compound	symmetry	functional	average electron effective mass [mₑ]
rhombohedral CuAl$_4$GaO$_8$	R3m, no. 160	HSE06	0.36